compound & symmetry & system & functional & remark & result \\
\hline
interstitial H near the interface of nitrided SiO2 on 4H-SiC(11-20) & - & 1.5 Å into the amorphous SiO2 from interface 2, bonded to 1 N at charge +1, bonded to 1 Si at charge -1 & HISS & one site in one model; one charge is only metastable; the defect moves or rebonds away from this site; its depth differs with its charge; the same calculation in HSE06 missed its lab check & Fermi level above the 4H-SiC VBM at which charge states +1 and 0 have equal formation energy 3.89 eV \\
gaseous Al(OMe)3 & - & name: trimethoxoaluminium & binary-encounter-Bethe (BEB) theory on Hartree-Fock orbitals with an ωB97M-V threshold & not checked against measurements & electron-impact TICS at 100 eV 15.2 Å²; electron-impact TICS at 200 eV 12.5 Å²; electron-impact TICS at 500 eV 7.56 Å²; electron-impact TICS at 1000 eV 4.63 Å² \\
a-In–Ga–Zn–O with cation ratio In:Ga:Zn = 1:2:1 & - & In atom (bonded to 6 O; 3.11 Å from the defect) at interstitial H (charge -1; as H on metal; nearest metals In at 1.8 Å, Ga at 2.2 Å, Ga at 2.7 Å, Zn at 3.1 Å and In at 3.1 Å) & HSE06 on r²SCAN geometries & such values missed their lab check, which had only other elements; a learned potential made the glass; usually not the lowest form at this charge & C_Q (e²qQ/h) of ¹¹⁵In -182 MHz \\
the reaction MoO(NH3)Cl4* → MoOCl4* + NH3* on Mo/N-terminated β-Mo2N(001) & - & - & RPBE//rev-vdW-DF2 & this method puts whole depositions too far uphill; the program warned about an electronic state & Δ$_{r}$E for separately adsorbed species -1.52 eV \\
amorphous SiO$_{2}$ surface at a coverage of 4.1 OH per nm² & - & Ru atom (in a molecule with no bond to the surface; bonded to 10 C) of intact adsorbed RuCp2, coverage 0.69 per nm² & HSE06 ΔSCF on r²SCAN+rVV10 geometries & not checked against measurements; one small patch, and a learned potential made the glass; the surface is metastable, as it has a lower form; less sure for a transition metal in a compound & core-level Ru 3d5/2 binding-energy shift (relative to Ru bonded to 10 C in gaseous RuCp2) 0.26 eV \\
rock-salt magnesium oxide & - & oxygen vacancies, neutral, 1e20 defects/cm³ & HSE06 (partly with r²SCAN force constants) + T-matrix and Boltzmann transport & the same calculation in r2SCAN missed its lab check; the change in the bonds probably reaches beyond the atoms calculated; a lower structure may have been missed; this charge state may not be the stable one & suppression of the phonon thermal conductivity at 300 K 7.2 %; increase in inverse thermal conductivity at 300 K 1.4 m K/kW \\
gas-phase dissociation AlCl3(py)⁺ → AlCl2(py) + Cl⁺ & - & py: pyridine & ωB97M-V//ωB97X-D3(BJ) & not checked against measurements & reaction energy for dissociation at 0 K 8.67 eV \\
cubic C (carbon) & Fd-3m, no. 227 & $\mathrm{Cu_{C}}$ center, charge -2, spin 1/2, about Cs symmetry, nucleus: Cu with 6 C at 1.78 to 2.49 Å, part of the defect and with the most spin & DD-PBE0 on HSE06 geometries & transition-metal guests' couplings missed their lab check; the orbital term is left out, and may be large & anisotropic part (A∥ − A$_{iso}$)/2 of the ⁶³Cu hyperfine interaction 194 MHz \\
clean TiN(100) surface & - & reaction MoF6 → MoF5* + F*, 1.16 nm² cell & r²SCAN+rVV10 & a structure isn't fully relaxed & Mo–F separation at the saddle point for the bond that breaks 2.56 angstrom; minimum possible magnitude of the transition state's imaginary frequency 210 cm⁻¹; zero-point energy correction to the transition-state energy relative to the separated reactants 0.00 eV \\
gas-phase reaction VH4 → VH3 + H & - & - & a collision-limit estimate on ωB97M-V//PBE0-D3(BJ) & not checked against measurements & log₁₀ of the upper-bound high-pressure-limit rate coefficient in s⁻¹ at 200 °C -1.4; log₁₀ of the upper-bound high-pressure-limit rate coefficient in s⁻¹ at 300 °C 1.7; log₁₀ of the upper-bound high-pressure-limit rate coefficient in s⁻¹ at 400 °C 3.8 \\
pair of neutral H and Re atoms in vacuum & - & lowest electronic state found, spin-unrestricted & scalar-relativistic r²SCAN & - & mean-square total spin ⟨S²⟩ at a distance of 0.07 Å 6.02; mean-square total spin ⟨S²⟩ at a distance of 0.1 Å 6.02; mean-square total spin ⟨S²⟩ at a distance of 0.125 Å 6.02; mean-square total spin ⟨S²⟩ at a distance of 0.15 Å 6.02; mean-square total spin ⟨S²⟩ at a distance of 0.2 Å 6.02; mean-square total spin ⟨S²⟩ at a distance of 0.25 Å 6.02 \\
5-atom Ir nucleus on an Ag(111) substrate & - & - & r²SCAN+rVV10 & this method missed its lab check; reactions weren't searched for, so a lower one may exist & energy of the configuration with broken surface bonds relative to the lowest-energy intact one -0.96 eV \\
a free-standing (001) film of 6 cation layers cut from monoclinic (P21/c) ZrO2 & - & with 1 HF taken up on each face per 27 Å² cell & LDA on r²SCAN+rVV10 geometries & not checked against measurements & surface formation energy (mean of both faces, relative to the crystal and free HF at 0 K) 0.13 J m-2; energy with respect to the bulk monoclinic (P21/c) phase and isolated HF at 0 K 37.2 meV per cation; energy of adsorption on the initially bare film, per HF (negative when energetically favoured) -2.859 eV \\
(-111) facet of monoclinic HfO$_{2}$ hydroxylated to 2.3 terminal and 2.3 bridging OH sites per nm² & - & band of the torsion of OH bonded to Hf (mixed with the Hf-O stretch of OH bonded to Hf; 4 modes per cell) at the reacting site before the step O-H* + HfI4 → O-HfI3* + HI, 1.3 nm² cell & PBEsol & not checked against measurements; less sure, as it couples to atoms that were held & IR intensity per cell from the dynamic dipole normal to the surface 28 km/mol \\
the reaction Ru(tmm)(CO)3* → Ru(CO)3* + tmm* on Ru(0001) precovered with 1.9 tmm per nm² & - & 1.59 nm² cell, tmm: trimethylenemethane & r²SCAN+rVV10//rev-vdW-DF2 & the same calculation in rev-vdW-DF2 missed its lab check on clean surfaces' barriers; DFT didn't follow the whole path & activation energy from the adsorbed reactant 1.27 eV; transition-state energy relative to the gas-phase reactant -2.53 eV \\
organosilicate glass (SiCOH) with one methyl group to each Si (modelled as Si22C22O33H66) & - & one HF molecule, at one cell's bottleneck, centred 1.2 Å from the nearest atom of the undisturbed glass, closest contact H to O 1.58 Å & r²SCAN+rVV10 & the glass is a bond-switching model; one of the path's saddles is unconfirmed, so the barrier may be too low; a lower path may be missing & distance covered in the barrier-crossing hop 4.0 angstrom; maximum host-atom displacement between the endpoints of the migration step 1.1 angstrom; single-hop migration barrier from the shallower site (coarser settings) 0.29 eV; diffusion barrier of that individual hop from its more stable site, with coarser settings 0.30 eV \\
the gas-phase dissociation IrCp(CO)(PH3) → IrCp(PH3) + CO & - & - & ωB97M-V//ωB97X-D3(BJ) & not checked against measurements; far from the other functionals & BDE at 0 K 2.88 eV \\
clean Ta(110) single-crystal surface & - & ordered monolayer of the phosphonic acid C18H39O3P (R-PO(OH)2 → RPO3H* + ½ H2, R = octadecyl), 5.21 molecules per nm², 2 per cell & rev-vdW-DF2 & this kind of calculation missed its lab check; such changes were mostly too negative & ΔWF upon coating -2.86 eV \\
gaseous BH3(NMe3) & - & - & PBE0-D3(BJ) & - & B-H bond distance, center to ligand 1.214 angstrom; B-N bond distance, center to ligand 1.630 angstrom; q(B) of the central atom, IAO -0.41 e; atoms-in-molecules (AIM) charge of the central B atom 1.84 e \\
GeO$_{2}$-on-germanium system with (111) substrate orientation & - & Ge atom (bonded to 1 O at 1.80 Å and 3 Ge at 2.44 to 2.49 Å; 1.0 Å into the Ge from the interface) in a stack & HSE06 & one small model of the interface & q$_{IAO}$(Ge) in the ground state 0.49 e \\
HfZrO4 & Pc & Sc on Hf's site next to interstitial H, polar orthorhombic phase, Hf and Zr in alternate (001) planes, charge +1, C1 symmetry, local vibrational mode: the 3rd highest of 3, a bend or wag of H across its bond to O & RPBE at r²SCAN's lattice & may lie within the host's longitudinal optical band & harmonic wavenumber 809 cm⁻¹ \\
uncovered (110) face of tungsten & - & surface W atom (bonded to 10 W, and to Cl and B of the adsorbate; 0.1 Å above the adsorbate-free surface's top heavy atom; one of 3 alike) beside intact adsorbed BCl3, coverage 0.88 per nm² & r²SCAN ΔSCF on r²SCAN+rVV10 geometries & its lab check passed, but had no case like this; at best metastable, as a reacted form is lower & W 4f7/2 core-electron binding energy (CEBE) from E$_{F}$ on a scale anchored to one measured line 31.37 eV; W 4f7/2 core-level shift with respect to the substrate line -0.02 eV; W 4f7/2 CLS in the initial-state approximation, relative to the substrate peak 0.14 eV; relaxation contribution to the W 4f7/2 chemical shift with respect to the substrate peak -0.16 eV \\
bare amorphous InGaZnO4 & - & reaction AlMe2* → AlMe* + Me* (further dissociation; following AlMe3 → AlMe2* + Me*; the grafted Al is bonded to two O of the surface), 1.16 nm² cell & transition-state theory on HSE06-D3(BJ)//r²SCAN+rVV10 & not checked against measurements; one patch of a glass that a learned potential made & log10(k/s⁻¹) at 100 °C 8.2; log10(k/s⁻¹) at 200 °C 9.1; log10(k/s⁻¹) at 300 °C 9.8; log10(k/s⁻¹) at 400 °C 10.2 \\
NH$_{3}$-induced splitting of the Si–N bond in a water-solvated silicon nitride cluster (Si(OH)$_{3}$-NHSiH$_{3}$) & - & 3 further explicit waters, etchant at 1 mol/L, associative path & DLPNO-CCSD(T)/CBS//B3LYP-D4 plus ωB97M-V/SMD solvation & this method missed its lab check; the change with temperature is unreliable; ωB97M-V's Si-N barriers are far below those from measured etch rates & log10 of the Eyring rate constant per bond (s⁻¹) at 80 °C and 1 M etchant -2.2 \\